Simulation summary

compound  system  functional  remark  mean energy of the I p level in the valence band relative to the VBM [eV]  bottom of the I p level in the valence band (above the valence band edge) [eV]  top of the iodine p level in the valence band, referenced to the valence band top [eV]  filling of the I p level in the valence band [%]  share on I of the I p level in the valence band [%]
R3m InGaZnO4 with I substituted for 1.56% of the O atoms (7.7×10²⁰ cm⁻³)  crystal with Ga and Zn in separate layers, periodic array of neutral dopants, site beside 1 Ga and 3 Zn, at the undoped r2SCAN lattice, no spin-orbit coupling  LAK on r2SCAN geometries  not checked against measurements  -0.09  -0.14  -0.06  100  27